Calculated properties

CsIr4Ga2Si2 (space group I4/mmm, no. 139); r2SCAN+rVV10; total magnetic moment per atom: 0.00 μB/atom